DFT results

formula; case; functional; remark; indium-115 quadrupolar coupling C_Q [MHz]; quadrupolar asymmetry parameter ηQ
In-Ga-Zn oxide (amorphous, 2:1:1 metal atomic ratio); "In atom (bonded to 6 O; 2.87 Å from the defect) at interstitial H (charge +1; as a hydroxyl; nearest metals In at 2.6 Å, Ga at 2.6 Å, In at 2.6 Å, Ga at 2.6 Å and In at 2.9 Å)"; r2SCAN meta-GGA; "such values missed their lab check, which had only other elements; a learned potential made the glass; includes a lasting rearrangement of the glass"; -156; 0.79